{"compound": "Ga4Al4N4AsP3", "space_group": "R3m, No. 160", "method": "AM05", "remark": "doubtful: it includes the strain energy of another functional's geometry", "energy relative to the composition-weighted average of GaAlNP and GaAlNAs in their R3m forms [meV atom⁻¹]": 3.308}
{"compound": "Ga2Al2N2AsP", "space_group": "Pm, No. 6", "method": "MACE-MPA-0 (machine-learned potential)", "energy relative to the composition-weighted average of GaAlNP and GaAlNAs in their R3m forms [meV atom⁻¹]": 5.862}